At the optB88-vdW//PBE0-D3(BJ) level, the gas-phase reaction NbCl4 → NbCl3 + Cl (remark: not checked against measurements) shows a heat of reaction, ΔH, at 298 K of 418.9 kJ mol⁻¹.
According to PBE0-D3(BJ)//ωB97X-D3(BJ), the metathesis reaction AlF$_{3}$ + AlH$_{3}$ → AlHF$_{2}$ + AlH$_{2}$F in the gas phase (remark: not checked against measurements) has a reaction enthalpy ΔH$_{r}$ (298 K) of -23.1 kJ mol⁻¹.